* Ru(0001)-(2×2) with 0.25 ML of O in hcp sites, surface Ru atom (bonded to H, O and 9 Ru; 1.1 Å below the adsorbate-free surface's top heavy atom; one of 2 alike) beside reacted BH3 (split into BH2 (on O and Ru) and H (on Ru)), at a coverage of 0.99/nm²: r2SCAN ΔSCF on r2SCAN+rVV10 geometries (remark: its lab check passed, but had no case like this; other products may be lower) core-level Ru 3d5/2 binding energy (from the Fermi level, calibrated to one measured line) 279.97 eV, core-level Ru 3d5/2 binding-energy shift (relative to the substrate's own line) -0.02 eV, initial-state part of the Ru 3d5/2 shift (relative to the substrate's own line) 0.08 eV, final-state (screening) part of the Ru 3d5/2 shift (relative to the substrate's own line) -0.10 eV
* RuAl(110) (clean surface), surface Ru atom (bonded to 6 Al and 4 Ru, and to 2 Cl of the adsorbate; 0.1 Å above the adsorbate-free surface's top heavy atom) beside reacted PCl3 (split into P (on Al and Ru) and 3 × Cl (on Al and Ru)), at a coverage of 1.00/nm²: PBEsol ΔSCF on r2SCAN+rVV10 geometries (remark: its lab check passed, but had no case like this; its calibration, in a metal, may not carry over; other products may be lower) core-level Ru 3d5/2 binding energy (from the Fermi level, calibrated to one measured line) 278.77 eV